Computed values

Q: What does HSEsol give for AgI₄Li₂Na (I4̄) (remark: doubtful: it includes the strain energy of another functional's geometry)?
A: The energy relative to the I4̄2m ordering is -0.632 meV/atom.

Q: What does SevenNet-0 (machine-learned potential) give for CdHg2ZnS4 (C2)?
A: The energy relative to the I4̄2m ordering is -0.472 meV/atom.

Q: What does OFR2 give for AsCu₃S₄ (Pc) (remark: doubtful: it includes the strain energy of another functional's geometry)?
A: The energy relative to the I4̄2m ordering is 42.66 meV/atom.

Task: estimate the r2SCAN meta-GGA result for LiNaAl2Se4 (Amm2).
Answer: energy relative to the I4̄2m ordering 6.381 meV/atom